Calculated properties

La3PdGe3 (lanthanum palladium germanide) (Imm2, no. 44), neutral germanium monovacancy (next to 2 Ge), 35-atom supercell by r2SCAN -> maximum atomic displacement in the host lattice 0.165 Å
PtSSe, substitutional arsenic on the selenium site (site 2 of 3) in a sheet, 1 out of 9 by HSE06 (remark: doubtful) -> electron work function 5.82 eV
ZrSnSe4 (Imm2), sheet, 1 layer by rVV10 (remark: doubtful) -> electron affinity 4.94 eV
HfPt2S6 (hafnium platinum sulfide) (R-3, no. 148), 2D sheet, thickness 1 layer by r²SCAN+D3(BJ)-ATM -> electron affinity 4.68 eV
MgAgInSe3 (magnesium silver indium selenide) (Cm, no. 8) by r2SCAN (remark: doubtful) -> harmonic mean of the directional hole effective masses 0.867 m₀
SrCrNiP2 (strontium chromium nickel phosphide) (I-4m2, no. 119), (100) face, thickness t = 11.4 Å by r2SCAN (remark: doubtful) -> electron work function 3.99 eV
intermetallic La18Ir3Co2Ni (P-1, no. 2) by SG4 -> theoretical band gap 0.00 eV
intermetallic CoAu2In2 (P3m1, no. 156), substitutional lithium on the gold site (11-fold site), 1 out of 12 by r2SCAN (remark: doubtful: the cells may be in different spin or electronic states, so their differences needn't come from the stated change) -> per-atom volume change ΔV/V_0 0.917 %